Within r2SCAN+rVV10, wurtzite GaN with substitutional Mg (4.17% of cations) and substitutional O (4.17% of anions) (fully relaxed, single Ga46Mg2N46O2 SQS) is found to have a mean Born effective charge of O, ⊥ c of -2.43 e and a mean transverse (Born) effective charge Z*_T of O for displacement and polarization along c of -2.82 e.